Compound; Symmetry; Method; Remark; Result
Pb₂LaTaO₆; R-3; r²SCAN; -; formation enthalpy -2.57 eV/atom
Bi₃AsS₃Te₃; Pm; rev-vdW-DF2; doubtful: the gap is so narrow that the bands may be inverted; electron band mass 0.26 m_0